DFT results

Within r²SCAN+rVV10, cubic TaW2Ru (F-43m, #216) is found to have a cell volume per atom of 15.7 Å^3/atom.
rhombohedral ordered Ga0.6Al0.4P0.2Sb0.8 (R3m, #160) was studied in LDA, where its DOS near EF (about ±0.2 eV) equals 0.042 states/eV per atom.
Within GGA-PBEsol, trigonal Al3N2P (P3m1, #156) is found to have a wavenumber of the lowest-lying optical phonon at the Brillouin zone centre (negative if imaginary) of 114.7 cm⁻¹.
Within GGA-PBEsol, Ca2AuO2Br (R-3m) (-4.5% biaxial strain in the (0001) plane) (remark: without LO-TO splitting) is found to have a top zone-centre optical mode of 610 cm⁻¹.
orthorhombic CaMgNb2B8 (Immm, #71) was studied in BEEF-vdW, where its E_form equals -0.51 eV atom⁻¹.
Within LDA, InZn (Fd-3m) is found to have an E_form of 0.22 eV atom⁻¹.
GeSiO4 (I41md) (+2% uniaxial strain along [110], other dimensions held) was studied in HSE06, where its calculated energy band gap equals 5.06 eV.
Within LDA, tetragonal BaPt2Au4 (I4/mmm, #139) is found to have a calculated energy band gap of 0.00 eV.
Within SevenNet-0 (machine-learned potential), LiAgPbF6 (P312) is found to have an arithmetic mean of the Voigt and Reuss shear moduli of 5.38 GPa, a modulus of elasticity (Hill average) of 15.30 GPa, an elastic modulus C11 of 49.38 GPa, an elastic modulus C12 of 35.88 GPa, an elastic modulus C13 of 21.95 GPa and an elastic modulus C33 of 39.51 GPa.
ZrHf2C2 (Immm) was studied in HISS, where its cell volume per atom equals 15.1 Å^3/atom.
Within r²SCAN, Li2TiN2 (P-3m1) is found to have a cell volume per atom of 8.8 Å^3/atom.
Within SevenNet-0 (machine-learned potential), orthorhombic KNbS3 (Amm2, #38) (remark: doubtful: it relaxed to a cell whose proportions differ from the given one's by over 8%) is found to have a wavenumber of the lowest-lying optical phonon at the Brillouin zone centre (negative if imaginary) of 53.27 cm⁻¹.
Within GW (G0W0 from r²SCAN), Y2Sc2AlN5 (R3m) (-2% uniaxial strain along [1-100]) is found to have a calculated energy band gap of 0.82 eV.
Within TASK, BeCd3S4 (P-43m) (+0.5% biaxial strain in the (001) plane) is found to have a calculated energy band gap of 3.15 eV.
Within r²SCAN+SOC, tetragonal ZrV2Al2 (P4/mbm, #127) is found to have a calculated energy band gap of 0.00 eV.
tetragonal MnAl2Te4 (I-42m, #121) (sheared by +1.12% between the [001] and [110] axes) was studied in r²SCAN, where its magnetic moment per atom equals 0.00 μ_B/atom.
monoclinic ordered Sn0.25Si0.75 (C2/m, #12) was studied in GAM, where its E_form equals 0.18 eV atom⁻¹.
W3Fe (Cmmm) was studied in GGA-PBEsol, where its wavenumber of the lowest-lying optical phonon at the Brillouin zone centre (negative if imaginary) equals 82.64 cm⁻¹.
Within SevenNet-0 (machine-learned potential), Mo5CuAl2 (P-4m2) is found to have a wavenumber of the lowest-lying optical phonon at the Brillouin zone centre (negative if imaginary) of 78.67 cm⁻¹.
tetragonal Mg3Cu4Al (P4/mmm, #123) was studied in PET-OMat-S (machine-learned potential) (remark: without LO-TO splitting), where its top zone-centre optical mode equals 283 cm⁻¹.
Au was studied in AM05, where its DOS near EF (about ±0.2 eV) equals 0.282 states/eV per atom and its avg. Fermi velocity vF equals 13.43 10⁵ m/s.
monoclinic MoP2 (C2/m, #12) (P = 12 GPa) was studied in HSE06 (remark: without LO-TO splitting), where its top zone-centre optical mode equals 559 cm⁻¹.
tetragonal SrSeO4 (I4_1/amd, #141) was studied in G0W0+BSE, where its lowest direct exciton binding energy equals 1.964 eV and its refractive index n at 589 nm with electron-hole interaction equals 1.658.
Within r²SCAN+D3(BJ), trigonal HfPt3S8 (P-3m1, #164) (remark: without LO-TO splitting) is found to have a top zone-centre optical mode of 345 cm⁻¹.
tetragonal Si7C (P-4m2, #115) ((001) biaxial strain, ε = +1%) was studied in GFN1-xTB (tight binding), where its cell volume per atom equals 19.0 Å^3/atom.
rhombohedral KMgZnBO3Cl2 (R3, #146) was studied in HSE06, where its cell volume per atom equals 21.4 Å^3/atom.
Within SevenNet-l3i5 (machine-learned potential), tetragonal Sr2CuZnO4 (P4/mmm, #123) is found to have an arithmetic mean of the Voigt and Reuss shear moduli of 30.35 GPa, a modulus of elasticity (Hill average) of 79.08 GPa, an elastic modulus C11 of 142.5 GPa, an elastic modulus C12 of 39.41 GPa, an elastic modulus C13 of 25.22 GPa and an elastic modulus C33 of 138.4 GPa.
tetragonal Cd2BaP2 (I4/mmm, #139) was studied in vdW-DF-C09, where its cell volume per atom equals 23.6 Å^3/atom.
Within HSE06, orthorhombic TiMo2TaSi4 (Pmm2, #25) ([010] axis strained uniaxially by -1.5%) is found to have a DOS near EF (about ±0.2 eV) of 0.342 states/eV per atom, a strain energy Es of 3.026 meV atom⁻¹ and a σ (uniaxial, tension positive) of -3.872 GPa.
Sr4MgTe5 (R-3m) was studied in GAM, where its E_form equals -1.13 eV atom⁻¹.
orthorhombic Li2GeO3 (Cmc2_1, #36) was studied in HSE06+BSE, where its lowest direct exciton binding energy equals 1.204 eV, its lowest bright exciton energy equals 4.534 eV and its refractive index n at 589 nm with electron-hole interaction equals 1.782. Experimentally, it has a refractive index of 1.73 (orthorhombic, at 589 nm).
hexagonal LaFBr2 (P6_3/mmc, #194) was studied in HSE06+BSE (remark: doubtful), where its lowest direct exciton binding energy equals 1.167 eV, its lowest bright exciton energy equals 3.959 eV and its refractive index n at 589 nm with electron-hole interaction equals 1.965.